Simulation summary

formula, symmetry, theory, heat of formation [eV atom⁻¹], measured
triclinic Na4P4O12·4H2O, -, r2SCAN+rVV10, -1.9, NaH2PO4 (P21/c): formation enthalpy = -1536.8 kJ/mol (298 K)
orthorhombic bixbyite manganese sesquioxide, -, r2SCAN+U, -2.0, formation enthalpy = -958 kJ/mol (orthorhombic)
WMn2B4, Immm, r²SCAN, -0.4, -
Li2LaZn2Si2, No. 166, r²SCAN, -0.5, -